Calculated properties

crystal & symmetry & method & shear elastic modulus [GPa] & elastic modulus [GPa] \\
\hline
YNbN2 & R3m & r2SCAN meta-GGA & 150 & 371 \\
Sc3Cu5Se7 & P3 & r²SCAN+rVV10 & 33 & 88 \\
brownmillerite dicalcium aluminate & - & r2SCAN meta-GGA & 86 & 217 \\
ScB3 & P6/mmm & r2SCAN meta-GGA & 126 & 299 \\